DFT results

Compound	Space group	Functional	Remark	Mixing enthalpy (reference states: Ag and Cu, both in space group Fm-3m) [meV per atom]
tetragonal Ag<sub>3</sub>Cu<sub>5</sub>	I4/mmm, tetragonal	PET-MAD-S 1.6 (machine-learned potential)	doubtful: the cell and its end members may not have kept one structure	121.5